DFT results

Within r2SCAN, Pr5Ru3Al2 (space group I213) is found to have a magnitude of e²qQ/h at the Al site of 10.4 MHz and a highest Al NQR frequency of 3.12 MHz.
Within r2SCAN, Sc2Zr3Ge4 (space group P21/c) (remark: metallic, and in good metals electrons carry most of the heat) is found to have a K/G of 1.80, a longitudinal wave speed cL of 5.65 km s⁻¹, a transverse wave speed cT of 3.19 km s⁻¹, an average sound speed v_avg of 3.55 km s⁻¹, a Debye temperature (ΘD) of 391 K and an amorphous limit of the lattice thermal conductivity of 0.92 W/(m K).
Within r2SCAN, Ti4ZnC2Sb (space group P-6m2, no. 187) is found to have a principal EFG component Vzz at the Zn site of -9.88 ×10²¹ V/m², a Zn quadrupolar asymmetry parameter ηQ of 0.00, a magnitude of e²qQ/h at the Zn site of 29.1 MHz, a highest Zn NQR frequency of 8.74 MHz, a principal EFG component Vzz at the C site of 0.13 ×10²¹ V/m² and a C quadrupolar asymmetry parameter ηQ of 0.00.
Within r2SCAN, Nb5RuPt4 (space group P4/mmm, no. 123) is found to have a n(Nb 4d) per atom summed over filled states of 4.2, a normalized first moment of the occupied Nb 4d projected density of states about EF of -2.54 eV, a n(Ru 4d) per atom summed over filled states of 7.2, a normalized first moment of the occupied Ru 4d projected density of states about EF of -2.56 eV, a n(Pt 5d) per atom summed over filled states of 8.8 and a normalized first moment of the occupied Pt 5d projected density of states about EF of -4.15 eV.
RaPt2S4 (space group P21/m) was studied in HSE06, where its theoretical direct gap Eg^dir equals 2.31 eV, its bandgap calculated with spin–orbit coupling (SOC) equals 2.16 eV and its theoretical direct gap Eg,dir with spin-orbit coupling included equals 2.27 eV.
Within r2SCAN, BaIrP (space group Cmce, no. 64) is found to have an Im ε_inter at ħω = 0.5 eV of 15, an Im ε_inter at ħω = 0.75 eV of 16, an Im ε_inter at ħω = 1 eV of 11, an Im ε_inter at ħω = 1.25 eV of 8.3, an Im ε_inter at ħω = 1.5 eV of 11 and an Im ε_inter at ħω = 2 eV of 14.
Ni3Cr2Sb(PO4)6 (space group R3, no. 146) was studied in r2SCAN+U, where its average partial charge on nickel by Bader partitioning equals 1.50 e, its average partial charge on chromium by Bader partitioning equals 2.00 e, its average partial charge on antimony by Bader partitioning equals 3.22 e, its average partial charge on phosphorus by Bader partitioning equals 3.89 e and its average partial charge on oxygen by Bader partitioning equals -1.46 e.
Within r2SCAN, ScTiS (space group P4/nmm) is found to have an average Bader volume of Sc of 11.3 Å³, an average Bader volume of Ti of 20.0 Å³ and an average Bader volume of S of 23.2 Å³.
Within r2SCAN+SOC, Cs2AcScSe4 (space group P2/m) is found to have a spin-orbit split-off energy of 0.35 eV, a valence-band spin splitting of 0.00 meV, a spin-splitting parameter α of the valence band of 0.00 eV Å, a conduction-band spin splitting Δc of 0.00 meV and a conduction band spin splitting parameter αc of 0.00 eV Å.
Ta2Cr3Cu (space group P6_3/mmc, no. 194) was studied in r2SCAN, where its bandgap calculated with spin–orbit coupling (SOC) equals 0.00 eV.
Within r2SCAN, ScCu12 (space group I4/mmm, no. 139) is found to have an Im ε_inter at ħω = 0.5 eV of 155, an Im ε_inter at ħω = 0.75 eV of 63, an Im ε_inter at ħω = 1 eV of 34, an Im ε_inter at ħω = 1.25 eV of 19, an Im ε_inter at ħω = 1.5 eV of 13 and an Im ε_inter at ħω = 2 eV of 13.
Sr2Ca2BiSbO (space group I4mm) was studied in r2SCAN+rVV10 shifted to the HSE06 gap, where its theoretical energy difference ΔE (absorption onset minus band gap) equals 0.13 eV, its lowest photon energy with direct absorption coefficient α_dir ≥ 10 μm⁻¹ equals 2.39 eV, its coefficient of direct absorption for 589 nm light equals 5.6 per μm and its ideal solar cell efficiency for a 0.5 μm thick absorber with direct absorption only equals 28.3 %.
La8Ag2Ga (space group C2/m, no. 12) was studied in r2SCAN, where its principal EFG component Vzz at the Ag site equals 7.25 ×10²¹ V/m², its Ag quadrupolar asymmetry parameter ηQ equals 0.88, its principal EFG component Vzz at the Ga site equals -4.30 ×10²¹ V/m², its Ga quadrupolar asymmetry parameter ηQ equals 0.76, its magnitude of e²qQ/h at the Ga site equals 17.8 MHz and its highest Ga NQR frequency equals 9.70 MHz.
Na2PbNpBr8 (space group P2/m, no. 10) was studied in r2SCAN+rVV10, where its volume equals 33.1 Å^3/atom.
RaSr2(PO4)2 (space group R-3m, no. 166) was studied in r2SCAN, where its average Bader volume of Ra equals 24.5 Å³, its average Bader volume of Sr equals 16.6 Å³, its average Bader volume of P equals 2.8 Å³ and its average Bader volume of O equals 14.4 Å³.
Cu3VSeS3 (space group R3m, no. 160) was studied in r2SCAN, where its energy offset between the first and second valence bands equals 0.00 eV.
Within r2SCAN, AgV2O6 (space group P-1, no. 2) is found to have a volume of 11.6 Å^3/atom.
Within r2SCAN, Ca2Ta2VO8 (space group C2/c, no. 15) is found to have a mean-field estimate of the ordering temperature of 263 K, a Curie-Weiss temperature θCW of -259 K, a bandwidth of spin-wave excitations of 47 meV, a fastest spin-wave speed of 19 km s⁻¹ and a min. magnon speed of 0.63 km s⁻¹.
Sr2PdAu3Ge4 (space group P-4m2, no. 115) was studied in r2SCAN, where its formation energy from the elements equals -0.56 eV/atom.
Co2Fe3Ti(PO4)6 (space group R3, no. 146) was studied in r2SCAN+U, where its formation energy from the elements equals -2.25 eV/atom.
Within r2SCAN+rVV10, the 119Sn Mössbauer parameters of BiSnS2Cl (space group C2/m, no. 12) is found to have a mean isomer shift δ with respect to CaSnO3 or SnO2 of 4.07 mm/s.
Within HSE06, C13H11N3O3 (space group Pc, no. 7) is found to have a theoretical band gap of 2.08 eV.
Within r2SCAN+rVV10, Cs2LaBiS4 (space group P2/m, no. 10) is found to have a n(Cs 5p) per atom summed over filled states of 6.0, a band center ε_5p − E_VBM of occupied Cs states of -8.06 eV, a n(La 5d) per atom summed over filled states of 1.7, a n(La 4f) per atom summed over filled states of 0.2, a band center ε_4f − E_VBM of occupied La states of -0.92 eV and a n(Bi 6s) per atom summed over filled states of 2.0.
Within r2SCAN, YMg2Au8 (space group C2/m, no. 12) is found to have an abs. cross section per particle volume (small sphere in water, 400–700 nm) of 21 μm²/μm³ and an abs. cross section per particle volume (small sphere in water, 700–1350 nm) of 3.5 μm²/μm³.